Calculated properties

crystal & space group & system & method & remark & energy of solution ΔE_sol (ZPE not included) [eV] & solution energy with zero-point vibrational energy (ZPVE) evaluated at the r2SCAN level [eV] \\
\hline
trigonal Ni2Al3 & P-3m1 & S in an interstitial position, most stable site, S takes a site of Ni and pushes that atom out, S next to 7 Al, host Ni displaced off the lattice sites, S taken from S2 gas & PBEsol on rescaled r2SCAN geometries & not checked against measurements; the lowest interstitial has a host atom off its site, which may take a high barrier to reach; in the undisturbed crystal it would dissolve less, bind to vacancies more strongly and perhaps move faster & 0.28 & 0.31 \\